DFT results

Crystal & Symmetry & System & Functional & Remark & Result \\
\hline
sinoite (disilicon dinitride oxide) & - & P_Si–Al_Si center, in its lowest form at each charge & DD-r2SCAN & the supercell may bias an open shell's anisotropy; not checked against measurements & strain derivative of the defect formation energy, dE_f/dε, for biaxial tension in the (001) plane, q = +1, E_F at the VBM 18 meV/%; dE_f/dε (uniaxial stress ∥ [100], tensile ε > 0, q = +1, E_F = E_VBM) 3 meV/% \\
product complex of the gas-phase protolysis Rh(EtCp)(CO)2 + HBr → RhBr(CO)2 + EtCpH & - & singlet; EtCpH: 1-ethylcyclopentadiene & r2SCAN-D4//ωB97X-D3(BJ) & not checked against measurements & 298 K enthalpy referenced to the isolated reactants -45.1 kJ/mol \\
HZO & Pc & V_Zr–Ta_Hf center, an ordered alloy, in its lowest form at each charge & DD-r2SCAN & not checked against measurements & relaxation volume in charge state -3 with the Fermi level at the valence band maximum 6.1 Å^3; relaxation volume for q = -3, E_F at the CBM -0.4 Å^3; strain derivative of the defect formation energy, dE_f/dε, for biaxial tension in the (001) plane, q = -3, E_F at the VBM -54 meV/%; dE_f/dε (uniaxial stress ∥ [100], tensile ε > 0, q = -3, E_F = E_VBM) 53 meV/% \\
gas-phase dissociation Ru(acac)2(cod) → Ru(acac)(cod) + acac & - & acac: acetylacetonato, cod: 1,5-cyclooctadiene & B2GP-PLYP-D3(BJ)//ωB97X-D3(BJ) & not checked against measurements & 0 K bond dissociation energy 3.02 eV \\
amorphous ternary oxide containing indium and gallium in a mole ratio of 1 to 5 & - & O atom (bonded to 1 In and 2 Ga at 1.82 to 2.04 Å), defect-free, quenched sample 3 & HSE06 on r2SCAN geometries & such values missed their lab check; a learned potential made the glass & ¹⁷O NMR quadrupolar coupling parameter C_Q 4.89 MHz \\
O diffusion toward the bulk at the Si-terminated NbSi2(10-12) surface & - & the most weakly bound atom of an adsorbed layer of 9.8 O atoms/nm² (10 per cell), with the others left on the surface, from its most stable site on the surface to that up to 2.15 Å deep & BEEF-vdW + harmonic transition-state theory on rescaled rev-vdW-DF2 geometries and vibrations & not checked against measurements; the layer reconstructs the surface, and other reconstructions may be lower; metastable, as a structure with one of the layer's atoms under the surface lies lower; the saddle leads to a state with another adatom moved & log10 k (k in s⁻¹) at 200 °C -9.7; log10 k (k in s⁻¹) at 300 °C -5.7; log10 k (k in s⁻¹) at 400 °C -2.9 \\
gas-phase protolysis Rh(EtCp)(chd) + HCl → Rh(chd)Cl + EtCpH & - & EtCpH: 1-ethylcyclopentadiene, chd: 1,3-cyclohexadiene & ωB97X-D3(BJ) & - & entropy of the singlet transition state relative to the separated reactants at 298 K and 1 bar -148.2 J/(mol K); ZPE correction to the singlet barrier height measured from the isolated reactants 4.0 kJ/mol \\
α-aluminum oxide & - & Zn_Al–Y_Al center, charge 0, spin 1/2, about C1 symmetry, nucleus: Al with 6 O at 1.84 to 1.98 Å, 1.87 Å from the atom with the most spin & PBEsol on HSE06 geometries & - & ²⁷Al nuclear quadrupole coupling constant (NQCC) -2.52 MHz; integrated spin magnetization in the atom's Voronoi volume -0.004 electrons \\
adsorbed SiH3Cl on Si-terminated Mo3Si(110) carrying 8.9 pre-adsorbed Cl per nm² & - & 1.35 nm² cell & optB88-vdW//rev-vdW-DF2 & the same calculation in rev-vdW-DF2 missed its lab check on clean surfaces & ΔE_ads (negative for stable adsorption) -0.29 eV \\
fluorite cerium dioxide & - & point defect Fe_i & r2SCAN & this charge state isn't settled & nearest-neighbour distance d_NN of Fe (neighbour: O), charge +6 1.81 Å; nearest-neighbour distance d_NN of Fe (neighbour: O), charge +4 1.85 Å \\
monoclinic HfO2 & P21/c & Nb on Hf's site next to Si on Hf's site, net spin 1 μB at charge -2 and 2 μB at charge -3 & HSE06 & may be a broken-symmetry spin state; the pair isn't bound at some charges; such values missed their lab check & E_rel (q = -2, from the q = -3 geometry) 1.08 eV; Huang–Rhys factor in charge state -2, starting from the geometry of charge state -3 20; effective vibrational quantum ħΩ at charge -2 along the generalized coordinate Q between charge states -2 and -3 49 meV; E_rel (q = -3, from the q = -2 geometry) 0.99 eV; Huang–Rhys factor in charge state -3, starting from the geometry of charge state -2 19; effective vibrational quantum ħΩ at charge -3 along the generalized coordinate Q between charge states -2 and -3 45 meV \\
P solute at the CSL-matched Cu(111)‖Ti(0001) interface & - & most stable interstitial site, one solute atom per 0.66 nm², matched at 4:3 surface cells, rotated by 30°, Ti strained by -0.6% and -0.6% & r2SCAN & not checked against measurements; an idealized interface, with no sites tried inside the Ti & E_seg vs. substitutional solute in bulk Cu (E_seg < 0: segregation favored) -0.14 eV \\
silicon & Fd-3m & Ru substituting for Si at the 90° Shockley partial, Burgers vector 1/6⟨112⟩, line along ⟨110⟩, glide plane (111), core structure: glide set, with the double-period reconstruction, one defect per 15.4 Å of line & HSE06 on r2SCAN geometries & not checked against measurements & most stable charge state at the dislocation core with the Fermi level at mid-gap -1 e; stable q (bulk site, E_F − E_V = E_g/2) 0.00 e; (0/-1) transition level above the bulk valence band maximum for the defect at the dislocation core 0.53 eV \\
bare (111)B face of GaAs reconstructed with 2×2 periodicity & - & reaction Ga(C2H5)3(g) → Ga(C2H5)2* + C2H5* (dissociative adsorption) at two atoms of one trimer (bare As and bare As), 1.66 nm² cell & rev-vdW-DF2//r2SCAN+rVV10 & r2SCAN+rVV10 missed its lab check on barriers; other bonds change too & reverse activation barrier E_a(rev) 0.68 eV \\
a-In–Ga–Zn–O with cation ratio In:Ga:Zn = 1:3:2 & - & Ga atom (bonded to 3 O and 1 H; to 4 O without the defect; 1.85 Å from the defect) at an O vacancy holding one H (charge +1; as H on metal; the missing O was bonded to 2 Ga and 1 Zn; nearest metals Ga at 1.8 Å, Ga at 1.9 Å, Zn at 2.2 Å, Ga at 2.9 Å and Zn at 3.4 Å) & LAK on r2SCAN geometries & such values missed their lab check; a learned potential made the glass; the sign means little, as η is near 1 & ⁷¹Ga C_Q -38.4 MHz \\
clean, dimerized Si0.5Ge0.5(100) with p(2x2) dimer buckling & - & C atom (bonded to 3 H and N; one of 2 alike) of intact adsorbed HNMe2, coverage 0.82 per nm² & PBEsol ΔSCF on r2SCAN+rVV10 geometries & not checked against measurements; one random arrangement of the alloy & core-level C 1s binding-energy shift relative to C bonded to 3 H and N in gaseous HNMe2 -0.22 eV \\